Calculated properties

When a (11-20)-oriented Ru₂IrCo₄ surface in R3m (thickness t = 3.9 Å) is calculated with vdW-DF-C09 (remark: doubtful: it includes the strain energy of another functional's geometry), the surface energy per unit area is 3.37 J/m^2.